- HfTiAg10 (I4/mmm): GGA-PBEsol density of states within about 0.4 eV of the Fermi level 0.557 states/eV per atom, shear modulus (Hill average) 35.05 GPa, Young's modulus (Hill average) 95.85 GPa, highest zone-centre vibration of the computed cell 240.1 cm⁻¹, energy of mixing from HfAg5 and TiAg5 in the P4/mmm structure -2.763 meV/atom, Poisson's ratio (Hill average) 0.367
- Ca<sub>2</sub>Pt<sub>4</sub>ZnSi<sub>3</sub> (P-4m2, no. 115), neutral Pt vacancy defect (Vac<sub>Pt</sub>) (site 1 of 3), simulation box of 40 atoms: r2SCAN+SOC density of states within about 0.4 eV of the Fermi level 0.455 states/eV per atom
- tetragonal Pt<sub>3</sub>Al (P4/mbm, no. 127), Sc dopant on an Al site (Sc<sub>Al</sub>), 1 out of 8: GGA-PBEsol density of states within about 0.4 eV of the Fermi level 0.567 states/eV per atom
- AgTlRhF6 (P312), neutral Tl interstitial, 27-atom cell: r²SCAN density of states within about 0.4 eV of the Fermi level 0.442 states/eV per atom, spin polarisation near the Fermi level -51.05 %, net spin moment of the cell 2 μB, largest spin moment on one atom 0.373 μB
- YScCu (P31m), neutral Cu vacancy (3-fold site), 27-atom cell: HISS density of states within about 0.4 eV of the Fermi level 0.497 states/eV per atom
- Y<sub>8</sub>CTe<sub>4</sub>Se<sub>3</sub> (R-3m, no. 166): r2SCAN+SOC density of states within about 0.4 eV of the Fermi level 0.342 states/eV per atom
- NiPd<sub>3</sub>Cu<sub>2</sub>Sn<sub>2</sub> (Pmmm, no. 47): HSEsol+SOC density of states within about 0.4 eV of the Fermi level 0.355 states/eV per atom, energy of mixing from Pd2CuSn and Ni2CuSn in the Pmmm structure 9.914 meV/atom
- K4HfTi3S8 (R-3m): MS0 density of states within about 0.4 eV of the Fermi level 0.587 states/eV per atom
- Ti<sub>2</sub>Ta<sub>2</sub>AlC<sub>3</sub> (P3m1, no. 156), N dopant on a C site (N<sub>C</sub>) (site 2 of 6), with 16.7% nitrogen: r²SCAN density of states within about 0.4 eV of the Fermi level 0.308 states/eV per atom
- MnIrPt<sub>2</sub> (P4/mmm, no. 123), neutral Mn antisite on the Ir site (Mn<sub>Ir</sub>), simulation box of 32 atoms: HSE12s density of states within about 0.4 eV of the Fermi level 0.520 states/eV per atom, spin polarisation near the Fermi level 1.50 %, largest spin moment on one atom 4.484 μB
- TaPd<sub>6</sub>Te (P4/mmm, no. 123), Cu dopant on a Pd site (Cu<sub>Pd</sub>) (next to 8 Pd and 4 Ta), 1 out of 24: GGA-PBEsol density of states within about 0.4 eV of the Fermi level 0.501 states/eV per atom
- MgRh2PtB (P4/mmm), neutral Rh vacancy, 30-atom cell: r²SCAN density of states within about 0.4 eV of the Fermi level 0.582 states/eV per atom